Cs2ThF6 (Immm), temp. 300 K by r2SCAN meta-GGA => frequency below which heat is carried in 100 nm grains (50%) 42 cm-1, frequency below which heat is carried in 100 nm grains (90%) 275 cm-1
NaFe(SO4)2 (C2/m), at 300 K by r²SCAN+U => frequency below which heat is carried in 100 nm grains (50%) 81 cm-1, frequency below which heat is carried in 100 nm grains (90%) 301 cm-1
SrHfGeO5 (C2/c), temp. 600 K by r2SCAN meta-GGA => frequency below which heat is carried in 100 nm grains (50%) 90 cm-1, frequency below which heat is carried in 100 nm grains (90%) 588 cm-1
USb2O6 (C2/m), at 600 K by r²SCAN+rVV10 => frequency below which heat is carried in 100 nm grains (50%) 68 cm-1, frequency below which heat is carried in 100 nm grains (90%) 398 cm-1
Cu2MnSnTe3S (Cm), at 300 K by r²SCAN+rVV10 => frequency below which heat is carried in 100 nm grains (50%) 40 cm-1, frequency below which heat is carried in 100 nm grains (90%) 76 cm-1
InCrVF6 (P312), temp. 300 K by r²SCAN+U => frequency below which heat is carried in 100 nm grains (50%) 112 cm-1, frequency below which heat is carried in 100 nm grains (90%) 275 cm-1
Sr6Co5O15 (C2), at 300 K by r²SCAN+U => frequency below which heat is carried in 100 nm grains (50%) 83 cm-1, frequency below which heat is carried in 100 nm grains (90%) 356 cm-1
V2O3(SeO4)2 (C2/c), temp. 600 K by r2SCAN meta-GGA => frequency below which heat is carried in 100 nm grains (50%) 54 cm-1, frequency below which heat is carried in 100 nm grains (90%) 298 cm-1
Cu3(TeO3)2Br2 (C2/m), temp. 300 K by r²SCAN+rVV10 => frequency below which heat is carried in 100 nm grains (50%) 43 cm-1, frequency below which heat is carried in 100 nm grains (90%) 176 cm-1
Ge2S3 (Pnma), at 600 K by r²SCAN+rVV10 => frequency below which heat is carried in 100 nm grains (50%) 72 cm-1, frequency below which heat is carried in 100 nm grains (90%) 151 cm-1
BiIn2IrO8 (Cmmm), temp. 600 K by r2SCAN meta-GGA => frequency below which heat is carried in 100 nm grains (50%) 83 cm-1, frequency below which heat is carried in 100 nm grains (90%) 211 cm-1
LaCuMgSe3 (P2_1/m), temp. 300 K by r2SCAN meta-GGA => frequency below which heat is carried in 100 nm grains (50%) 49 cm-1, frequency below which heat is carried in 100 nm grains (90%) 138 cm-1
Ca2InVO6 (P2_1/c), temp. 300 K by r2SCAN meta-GGA => frequency below which heat is carried in 100 nm grains (50%) 85 cm-1, frequency below which heat is carried in 100 nm grains (90%) 250 cm-1
BaZrWO6 (P-31c), temp. 300 K by r2SCAN meta-GGA => frequency below which heat is carried in 100 nm grains (50%) 50 cm-1, frequency below which heat is carried in 100 nm grains (90%) 214 cm-1
BaCrSe2F (P2_1/m), temp. 600 K by r2SCAN meta-GGA => frequency below which heat is carried in 100 nm grains (50%) 50 cm-1, frequency below which heat is carried in 100 nm grains (90%) 137 cm-1
AgHfO(PO4) (C2/c), at 300 K by r2SCAN meta-GGA => frequency below which heat is carried in 100 nm grains (50%) 124 cm-1, frequency below which heat is carried in 100 nm grains (90%) 628 cm-1
KEr(SO4)2 (P2_1/c), temp. 300 K by r2SCAN meta-GGA => frequency below which heat is carried in 100 nm grains (50%) 48 cm-1, frequency below which heat is carried in 100 nm grains (90%) 202 cm-1
AgGeSbO5 (C2/c), at 300 K by r2SCAN meta-GGA => frequency below which heat is carried in 100 nm grains (50%) 88 cm-1, frequency below which heat is carried in 100 nm grains (90%) 313 cm-1
BaGa2As2 (P2_1/c), temp. 600 K by r²SCAN+rVV10 => frequency below which heat is carried in 100 nm grains (50%) 39 cm-1, frequency below which heat is carried in 100 nm grains (90%) 88 cm-1
BaY2Si3O10 (P2_1/m), temp. 300 K by r2SCAN meta-GGA => frequency below which heat is carried in 100 nm grains (50%) 63 cm-1, frequency below which heat is carried in 100 nm grains (90%) 275 cm-1
KNaNbOF5 (Pna2_1), temp. 300 K by r2SCAN meta-GGA => frequency below which heat is carried in 100 nm grains (50%) 39 cm-1, frequency below which heat is carried in 100 nm grains (90%) 128 cm-1
GeAsP (C2), at 600 K by r²SCAN+rVV10 => frequency below which heat is carried in 100 nm grains (50%) 52 cm-1, frequency below which heat is carried in 100 nm grains (90%) 106 cm-1
CaMg4S5 (C2/m), temp. 300 K by r2SCAN meta-GGA => frequency below which heat is carried in 100 nm grains (50%) 126 cm-1, frequency below which heat is carried in 100 nm grains (90%) 253 cm-1
Cu2SiTe3 (Cc), temp. 300 K by r²SCAN+rVV10 => frequency below which heat is carried in 100 nm grains (50%) 46 cm-1, frequency below which heat is carried in 100 nm grains (90%) 100 cm-1
infinite-layer LaNiO2, temp. 600 K by r²SCAN+U => frequency below which heat is carried in 100 nm grains (50%) 112 cm-1, frequency below which heat is carried in 100 nm grains (90%) 431 cm-1
YBiO4 (P2/c), temp. 300 K by r2SCAN meta-GGA => frequency below which heat is carried in 100 nm grains (50%) 84 cm-1, frequency below which heat is carried in 100 nm grains (90%) 354 cm-1
SrMg(CO3)2 (R-3), at 300 K by r2SCAN meta-GGA => frequency below which heat is carried in 100 nm grains (50%) 72 cm-1, frequency below which heat is carried in 100 nm grains (90%) 250 cm-1
RbNaPb2As2 (P3m1), temp. 300 K by r²SCAN+rVV10 => frequency below which heat is carried in 100 nm grains (50%) 36 cm-1, frequency below which heat is carried in 100 nm grains (90%) 58 cm-1
CeMo6S8 (R-3), temp. 600 K by r2SCAN meta-GGA => frequency below which heat is carried in 100 nm grains (50%) 64 cm-1, frequency below which heat is carried in 100 nm grains (90%) 173 cm-1
CuInSe2 (I-42m), at 300 K by r²SCAN+rVV10 => frequency below which heat is carried in 100 nm grains (50%) 37 cm-1, frequency below which heat is carried in 100 nm grains (90%) 65 cm-1
Sr2LaBiO6 (P2_1/c), temp. 300 K by r2SCAN meta-GGA => frequency below which heat is carried in 100 nm grains (50%) 55 cm-1, frequency below which heat is carried in 100 nm grains (90%) 185 cm-1
RbLa2NbO6 (C2/m), temp. 600 K by r2SCAN meta-GGA => frequency below which heat is carried in 100 nm grains (50%) 55 cm-1, frequency below which heat is carried in 100 nm grains (90%) 329 cm-1